Calculated properties

Mn₂InGe (I4mm) by WC (remark: doubtful: the result may owe much to the strain of another method's geometry) -> magnetic moment 1.48 μB/atom